{"compound": "wurtzite cadmium(II) telluride", "system": "+1% strain along [0001], no Poisson relaxation", "method": "PBEsol", "ΔE vs. the undeformed cell [meV per atom]": 0.552, "tension-positive uniaxial stress [GPa]": 0.710}
{"compound": "TiZrHfS6", "space_group": "No. 156", "system": "ε_[11-20] = +1.5%, uniaxial", "method": "PET-OMat-S+D3(BJ) (machine-learned potential)", "ΔE vs. the undeformed cell [meV per atom]": 1.782, "tension-positive uniaxial stress [GPa]": 1.846}
{"compound": "Sn4SiGe3", "space_group": "No. 8", "system": "+1% strain along [001], no Poisson relaxation", "method": "GFN1-xTB (tight binding)", "ΔE vs. the undeformed cell [meV per atom]": 0.852, "tension-positive uniaxial stress [GPa]": 0.964}
{"compound": "Au2AgIn2Sn", "space_group": "P-4m2", "system": "-0.75% biaxial strain in the (001) plane", "method": "HSE12s", "remark": "doubtful", "ΔE vs. the undeformed cell [meV per atom]": 0.870}
{"compound": "NaHClBr", "space_group": "No. 8", "system": "under biaxial strain of +1.5% in the (100) plane", "method": "PBEsol", "ΔE vs. the undeformed cell [meV per atom]": 0.263, "mean in-plane stress (negative in compression) [GPa]": 0.137}
{"compound": "2H-silver aluminium oxide", "system": "+2.25% strain along [1-100], no Poisson relaxation", "method": "PET-OMAD-S+D3(BJ) (machine-learned potential)", "ΔE vs. the undeformed cell [meV per atom]": 4.966, "tension-positive uniaxial stress [GPa]": 6.472}
{"compound": "AlN", "space_group": "R3m", "system": "+1.6% uniaxial strain along [0001]", "method": "PBEsol+D3(BJ)", "ΔE vs. the undeformed cell [meV per atom]": 3.252, "tension-positive uniaxial stress [GPa]": 6.312}
{"compound": "ZrSn2S3Se3", "space_group": "P3m1", "system": "+0.75% uniaxial strain along [11-20]", "method": "rVV10", "ΔE vs. the undeformed cell [meV per atom]": 0.416, "tension-positive uniaxial stress [GPa]": 0.704}